{"formula": "ordered Sc0.25Ga0.25Al0.5N", "sg": "Pmm2", "xc": "r2SCAN meta-GGA", "maximum first-shell Al–neighbour separation r_max [angstrom]": 1.919}
{"formula": "FeS", "sg": "P4/nmm", "xc": "r2SCAN+D3(BJ)", "mean density of states in a window of roughly ±0.2 eV centred on E_F [states/eV per atom]": 0.449, "avg. Fermi velocity v_F [10⁵ m/s]": 3.547}
{"formula": "Y2PdGa", "sg": "P4/mmm", "xc": "MACE-MPA-0 (machine-learned potential)", "volume [A^3/atom]": 22.6}
{"formula": "Pt3Se4Te2", "sg": "P3m1", "case": "+1.6% uniaxial strain along [11-20]", "xc": "r2SCAN+D3(BJ)", "remark": "without LO-TO splitting", "maximum zone-center phonon frequency (no LO-TO splitting) [cm^-1]": 216}